Computed values

Task: estimate the rev-vdW-DF2 result for the fragmentation of surface-bound Ru(CO)5 into surface-bound Ru(CO)4 and CO on the (0001) face of ruthenium initially covered by 3.8 CO/nm² (slab cell with a surface area of 1.59 nm²) (remark: the saddle is mainly another motion than the bond's breaking).
Answer: transition-state Ru–O bond length for the bond being broken 2.41 Å, rigid-slab imaginary frequency at the first-order saddle point, given as a positive number 56 cm^-1, net Bader charge of the adsorbate at the transition state -1.19 e and ΔZPE‡ (forward) -0.02 eV